{"formula": "the transition state of the gas-phase ligand exchange Pt(CH3)2(cod) + AlI3 → Pt(CH3)(cod)I + Al(CH3)I2", "case": "singlet path; cod: 1,5-cyclooctadiene", "xc": "ωB97X-D3(BJ)", "r(Pt–C) for the bond being broken [Å]": 2.73, "bond order (Mayer) of the Pt–C bond undergoing cleavage": 0.20, "r(Al–I) for the bond being broken [Å]": 2.60, "bond order (Mayer) of the Al–I bond undergoing cleavage": 0.70, "d(Pt–I) of the forming bond [Å]": 2.71, "Mayer bond order (MBO) of the Pt–I bond being formed": 0.54}